Calculated properties

Within PBEsol ΔSCF on r²SCAN+rVV10 geometries, a C atom (in C4H13AlN; bonded to 3 H and N; one of 2 alike) of the adsorbed product of the step O-H* + AlH3(NEtMe2) → O-AlH2(NEtMe2)* + H2 on hydroxylated α-Al2O3(0001) slab carrying 15.3 bridging OH groups per square nanometer of surface (adsorbed at an areal density of 0.73/nm²) (remark: its lab check passed, but had no case like this; the product may have lower forms) is found to have a core-level C 1s binding energy (from the vacuum level of the adsorbate-free surface, calibrated to one measured line) of 290.13 eV.

Within HSE06 ΔSCF on r²SCAN+rVV10 geometries, a C atom (in C4H12O4Ti; bonded to 3 H and O; C-O 1.40 Å; one of 3 alike) of reacted Ti(OMe)4 (turned into C4H13O5Ti (with OH from the slab, on Si)) on OH- and H-passivated Si(100)-2×1 (one of each per dimer, OH lining one side of the row and H the other) (adsorbed at an areal density of 0.85/nm²) (remark: its lab check passed, but had no case like this; the surface is metastable, as it has a lower form; other products may be lower) is found to have a core-level C 1s binding energy (from the vacuum level of the adsorbate-free surface, calibrated to one measured line) of 291.34 eV.

Within PBEsol ΔSCF on r²SCAN+rVV10 geometries, a C atom (in C3H6O; bonded to O and 2 C, and to C of the surface) of reacted acetone (turned into C4H9O (with CH3 from the slab, on Si)) on OSiMe3- and OH-terminated amorphous SiO2 (2.1 and 2.1 per nm², respectively) (adsorbed at an areal density of 0.69/nm²) (remark: its lab check passed, but had no case like this; one small patch, and a learned potential made the glass; the surface is metastable, as it has a lower form; other products may be lower) is found to have a core-level C 1s binding energy (from the vacuum level of the adsorbate-free surface, calibrated to one measured line) of 291.46 eV.

Within HSE06 ΔSCF on r²SCAN+rVV10 geometries, a C atom (in a molecule with no bond to the surface; bonded to 2 H, O and C; one of 3 alike) of intact adsorbed (3-aminopropyl)triethoxysilane on (0001) surface of β-Si3N4 with NH2 and NH coverages of 6.0 and 6.0 nm⁻² (adsorbed at an areal density of 0.67/nm²) (remark: its lab check passed, but had no case like this) is found to have a core-level C 1s binding energy (from the vacuum level of the adsorbate-free surface, calibrated to one measured line) of 291.13 eV.

A C atom (in a molecule with no bond to the surface; bonded to 3 H and Si; one of 2 alike) of intact adsorbed SiMe2(NMe2)2 on (0001) surface of ruthenium with every fcc hollow occupied by one hydrogen atom (adsorbed at an areal density of 0.99/nm²) was studied in PBEsol ΔSCF on r²SCAN+rVV10 geometries (remark: its lab check passed, but had no case like this; at best metastable, as a reacted form is lower; the hole is probably overscreened in this small cell; a charge-transfer final state, so the main line may lie higher), where its core-level C 1s binding energy (from the Fermi level, calibrated to one measured line) equals 284.65 eV.

A C atom (bonded to H, 2 C and Hf; one of 5 alike) of intact adsorbed HfCp(NMe2)3 on fluorine-terminated m-HfO2(001) with a bridging F density of 7.6 nm⁻² (adsorbed at an areal density of 0.95/nm²) was studied in PBEsol ΔSCF on r²SCAN+rVV10 geometries (remark: its lab check passed, but had no case like this; one of several forms of this termination; the surface is metastable, as it has a lower form), where its core-level C 1s binding energy (from the vacuum level of the adsorbate-free surface, calibrated to one measured line) equals 290.11 eV.

An added C atom (bonded to 3 H at 1.08 to 1.09 Å and 1 O at 1.42 Å; 4.8 Å into the amorphous SiO2 from the interface) at an O dangling bond (backed by one Si) with added CH3 (charge 0; 4.8 Å into the amorphous SiO2 from the interface) in a stack of SiO2-covered Si(001) was studied in HSE06 ΔSCF (remark: atoms' shifts narrowly missed their lab check; one small model of the interface), where its core-level C 1s binding energy (from the valence band maximum of Si, calibrated to one measured line) equals 285.85 eV.

A C atom (bonded to 3 H and C) of intact adsorbed acetic acid on pristine Cu2O(111) (adsorbed at an areal density of 0.81/nm²) was studied in HSE06 ΔSCF on r²SCAN+rVV10 geometries (remark: its lab check passed, but had no case like this; another termination may be more stable; the surface is metastable, as it has a lower form; includes a rearrangement of the slab; less sure, as electrons probably drifted into a level that the hole pulls down), where its core-level C 1s binding energy (from the vacuum level of the adsorbate-free surface, calibrated to one measured line) equals 291.28 eV.

Within r²SCAN ΔSCF on r²SCAN+rVV10 geometries, a C atom (bonded to 3 H and C) of intact adsorbed acetic acid on adsorbate-free 4H-SiC(11-20) surface (adsorbed at an areal density of 0.93/nm²) (remark: at best metastable, as a reacted form is lower) is found to have a core-level C 1s binding energy (from the vacuum level of the adsorbate-free surface, calibrated to one measured line) of 290.04 eV, a core-level C 1s binding-energy shift (relative to the substrate's own line) of 2.23 eV, an initial-state part of the C 1s shift (relative to the substrate's own line) of 0.78 eV and a final-state (screening) part of the C 1s shift (relative to the substrate's own line) of 1.45 eV.

A C atom (bonded to F and 2 C) of intact adsorbed hexafluorobutadiene on uncovered, distorted (100) face of TaN in its cubic phase (adsorbed at an areal density of 0.65/nm²) was studied in r²SCAN ΔSCF on r²SCAN+rVV10 geometries (remark: its lab check passed, but had no case like this; the thin slab distorts; the surface is metastable, as it has a lower form; the slab is probably too thin, so it may be 0.4 eV off; at best metastable, as a reacted form is lower), where its core-level C 1s binding energy (from the Fermi level, calibrated to one measured line) equals 286.86 eV.

A C atom (bonded to O and Co; one of 5 alike) of intact adsorbed dicobalt hexacarbonyl tert-butylacetylene on pristine p(2×2)-reconstructed Ge(100) with buckled dimers (adsorbed at an areal density of 0.78/nm²) was studied in HSE06 ΔSCF on r²SCAN+rVV10 geometries (remark: its lab check passed, but had no case like this; partly dissociated, with a bond stretched by over 18%; less sure, as electrons probably drifted into a level that the hole pulls down), where its core-level C 1s binding energy (from the vacuum level of the adsorbate-free surface, calibrated to one measured line) equals 292.46 eV.

A C atom (in C9H21O3Ti; bonded to 3 H and C; one of 6 alike) of the adsorbed product of the step Ti(OiPr)4 → Ti(OiPr)3* + OiPr* on clean anatase TiO2(101) surface (adsorbed at an areal density of 0.86/nm²) was studied in HSE06 ΔSCF on r²SCAN+rVV10 geometries (remark: its lab check passed, but had no case like this; the product may have lower forms), where its core-level C 1s binding energy (from the vacuum level of the adsorbate-free surface, calibrated to one measured line) equals 290.35 eV.

Within PBEsol ΔSCF on r²SCAN+rVV10 geometries, a C atom (bonded to 3 H and C; one of 3 alike) of intact adsorbed NEt3 on bare W(110) slab (adsorbed at an areal density of 0.88/nm²) (remark: its lab check passed, but had no case like this; the hole is probably overscreened in this small cell; a charge-transfer final state, so the main line may lie higher) is found to have a core-level C 1s binding energy (from the Fermi level, calibrated to one measured line) of 285.60 eV.

Within RPBE ΔSCF on r²SCAN+rVV10 geometries, a C atom (in C4F2; bonded to F and 2 C, and to Ta of the surface) of reacted hexafluorobutadiene (split into 4 × F (on Ta) and C4F2 (on Ta)) on bare Ta(110) (coverage 0.81 per nm²) (remark: its lab check passed, but had no case like this; other products may be lower) is found to have a core-level C 1s binding energy (from the Fermi level, calibrated to one measured line) of 285.93 eV.

A C atom (in C2H7O3Sn; bonded to 3 H and O; one of 2 alike) of the adsorbed product of the step O-Sn(OMe)3* + H2O → O-Sn(OH)(OMe)2* + MeOH (earlier: Sn(OMe)4 monomer binds at O-H and loses OMe as MeOH) on hydroxylated wurtzite ZnO(0001), with 5.6 bridging OH per nm² (coverage 0.92 per nm²) was studied in r²SCAN ΔSCF on r²SCAN+rVV10 geometries (remark: its lab check passed, but had no case like this; the slab has an unscreened polarization field; the slab's own field lowers the top's lines by roughly 0.2 eV against the substrate's; the product may have lower forms), where its core-level C 1s binding energy (from the vacuum level of the adsorbate-free surface, calibrated to one measured line) equals 289.47 eV.

Within r²SCAN ΔSCF on r²SCAN+rVV10 geometries, a C atom (in C5H5; bonded to H and 2 C, and to Al of the surface) of the adsorbed product of the step CoCp2 → Co(C5H5)* + C5H5* on bare Al(111) slab (adsorbed at an areal density of 0.91/nm²) (remark: its lab check passed, but had no case like this; the product may have lower forms) is found to have a core-level C 1s binding energy (from the Fermi level, calibrated to one measured line) of 284.25 eV.